First-principles data

We ran rev-vdW-DF2 on CH3OH on Al-terminated Ni2Al3(10-11) and found that its zero-point energy change on adsorption is 0.04 eV, its net Bader charge on the adsorbate is -0.16 e, its work function change on adsorption (one adsorbate per 1.21 nm²) is -0.56 eV and its highest harmonic wavenumber of the adsorbate is 3265 cm-1.